| formula | space group | theory | result | lab value |
|---|---|---|---|---|
| MgSiAsP | I212121 | r2SCAN meta-GGA | electron effective mass along a 0.34 m₀; effective mass of electrons along the crystallographic b axis 0.35 m₀; me*[001] 0.39 m₀ | - |
| LiCrP2Se6 | C2 | r2SCAN+rVV10 | me* at 13° from the ab-plane normal 1.6 m₀; effective mass of electrons along the crystallographic b axis 3.5 m₀; me* (13° from [100]) 4.3 m₀ | - |
| DyBi2O4Br | P4/mmm, #123 | r2SCAN meta-GGA | electron effective mass in the ab plane 0.22 m₀; me*[001] 0.48 m₀ | - |
| Na3Eu2(BO3)3 | Amm2, #38 | r2SCAN meta-GGA | electron effective mass along a 4.4 m₀ | - |
| C10H9ClN2O | P-1, #2 | r2SCAN+rVV10 | electron effective mass at 7° from [1−10] 1.7 m₀; electron effective mass at 6° from [110] 3.8 m₀; me* at 3° from the ab-plane normal 15 m₀ | - |
| gadolinium nickel oxide (GdNi2O4) | C2/c, #15 | r2SCAN+U | effective mass of electrons at an angle of 12° to the normal of the (100) plane 5.7 m₀; effective mass of electrons along the crystallographic b axis 16 m₀; me* at 12° from c 26 m₀ | - |
| β-SnS | Cmcm | r2SCAN+rVV10 | effective mass of electrons along the crystallographic b axis 0.093 m₀; me*[001] 0.67 m₀; electron effective mass along a 0.79 m₀ | SnS (Pnma): electron mass = 0.45 m_e (density-of-states, approximate); SnS (orthorhombic, Pnma): electron mass = 0.45 m_e (density-of-states) |
| cesium promethium thulium sulfide (Cs4Pm3TmS8) | R-3m, #166 | r2SCAN+rVV10 | electron effective mass in the ab plane 0.49 m₀; me*[001] 0.62 m₀ | - |
| manganese zirconium tin oxide (MnZrSnO6) | P4_2nm, #102 | r2SCAN+U | electron effective mass in the ab plane 0.86 m₀; me*[001] 3.2 m₀ | - |
| rubidium dysprosium erbium sulfide (Rb3Dy2ErS6) | C2/m, #12 | r2SCAN+rVV10 | electron effective mass along a 0.48 m₀; effective mass of electrons along the crystallographic b axis 0.48 m₀; effective electron mass along c* 0.66 m₀ | - |
| C8H5F2N3S | P2_1/c, #14 | r2SCAN+rVV10 | electron effective mass along a 2.5 m₀; effective electron mass along c* 16 m₀; effective mass of electrons along the crystallographic b axis 21 m₀ | - |
| Cs2K2Au2O | C2/m | r2SCAN meta-GGA | me* at 20° from c 0.37 m₀; electron effective mass at 20° from [101] 0.47 m₀; effective mass of electrons along the crystallographic b axis 0.64 m₀ | - |
| thallium silver sulfide (Tl3AgS2) | C2/m, #12 | r2SCAN+rVV10 | effective mass of electrons at an angle of 8° to the normal of the (100) plane 0.22 m₀; effective mass of electrons along the crystallographic b axis 0.93 m₀; me* at 8° from c 1.0 m₀ | - |
| Ni2Mn3Nb(PO4)6 | P1, #1 | r2SCAN+U | electron effective mass at 7° from [10−1] 1.1 m₀; electron effective mass at 8° from [101] 3.2 m₀; electron effective mass at 5° from the normal to the ac plane 4.5 m₀ | - |
| KNaPrNbO5 | P4/nmm, #129 | r2SCAN meta-GGA | electron effective mass in the ab plane 0.77 m₀; me*[001] 1.2 m₀ | - |
| C5H10N2O6 | P2_1, #4 | r2SCAN+rVV10 | electron effective mass along a 23 m₀; effective mass of electrons along the crystallographic b axis 28 m₀ | - |
| α-PbBiVO5 | - | r2SCAN meta-GGA | me* at 17° from c 3.2 m₀; electron effective mass at 18° from [110] 4.2 m₀; electron effective mass at 16° from [1−10] 6.5 m₀ | - |
| SiAs2 | C2/m | r2SCAN+rVV10 | effective mass of electrons along the crystallographic b axis 0.16 m₀; effective mass of electrons in the [10−1] direction 0.41 m₀; me* at 24° from the ab-plane normal 3.2 m₀ | - |
| Ba3Si4As6 | P2_1/m, #11 | r2SCAN+rVV10 | electron effective mass along a 0.16 m₀; effective electron mass along c* 1.3 m₀; effective mass of electrons along the crystallographic b axis 2.8 m₀ | - |
| TlInS2 | C2/c | r2SCAN+rVV10 | me* at 16° from c 0.19 m₀; effective mass of electrons along the crystallographic b axis 0.34 m₀; effective mass of electrons at an angle of 16° to the normal of the (100) plane 0.40 m₀ | - |
| CsScF4 | Pmmn | r2SCAN meta-GGA | effective mass of electrons along the crystallographic b axis 1.6 m₀; electron effective mass along a 1.6 m₀ | - |
| RaTeO3 | P2_1/m, #11 | r2SCAN meta-GGA | me* (2° from [100]) 1.6 m₀; effective mass of electrons along the crystallographic b axis 1.7 m₀; me* at 2° from the ab-plane normal 16 m₀ | - |
| yttrium titanium oxide (Y2Ti2O7) | C2/m, #12 | r2SCAN meta-GGA | me* (30° from [100]) 4.9 m₀; me* at 30° from the ab-plane normal 10 m₀; effective mass of electrons along the crystallographic b axis 14 m₀ | - |
| BaIn2Si3O10 | P21/m | r2SCAN meta-GGA | me* at 5° from c 0.41 m₀; conduction-band effective mass normal to that direction 0.46 m₀ | - |